First-principles data

At the transition-state theory on rev-vdW-DF2//r2SCAN+rVV10 level, the ligand transfer F* + HCl → Cl* + HF, which hands Cl to a top In atom (originally bonded to 6 F) on InF3(01-12) (1.17 nm² cell) (remark: r2SCAN+rVV10 missed its lab check on barriers) shows a log10 of the rate per vacant site in s⁻¹ for barrier crossing from the gas phase, 1 Torr and 350 °C of 4.6, a log10 of the unimolecular rate constant in s⁻¹ at 150 °C, adsorbed state to transition state of 11.9, a log10 of the unimolecular rate constant in s⁻¹ at 250 °C, adsorbed state to transition state of 12.0 and a log10 of the unimolecular rate constant in s⁻¹ at 350 °C, adsorbed state to transition state of 12.1.

At the transition-state theory on HSE06-D3(BJ)//r2SCAN+rVV10 level, the reaction PH3(g) → PH2* + H* (dissociative adsorption) at the two atoms of one dimer (bare Ge and bare Ge) on 2×1-reconstructed clean Ge(001) surface at +1.5% biaxial in-plane strain (surface cell area 2.64 nm²) (remark: r2SCAN+rVV10 missed its lab check on barriers) shows a log₁₀ of the rate of crossing the barrier from the gas, per free site, in s⁻¹, at p = 1 Torr and T = 300 °C of 3.6, a log₁₀ of the rate of crossing the barrier from the gas, per free site, in s⁻¹, at p = 1 Torr and T = 400 °C of 3.4, a log₁₀ of the rate of crossing the barrier from the gas, per free site, in s⁻¹, at p = 1 Torr and T = 500 °C of 3.3, a log10 of the rate coefficient in s⁻¹ for crossing the barrier out of the adsorbed state at 300 °C of 4.9, a log10 of the rate coefficient in s⁻¹ for crossing the barrier out of the adsorbed state at 400 °C of 6.0 and a log10 of the rate coefficient in s⁻¹ for crossing the barrier out of the adsorbed state at 500 °C of 6.8.